Simulation summary

According to PBEsol, V4C2SnGe (space group P-6m2) (1 + 1 superlattice) has a mean atomic volume of 12 A^3/atom. At the PBEsol level, Mg2YLuAu4Zn4 (space group No. 10) (SL with (m, n) = (1, 1)) shows a mean atomic volume of 18 A^3/atom.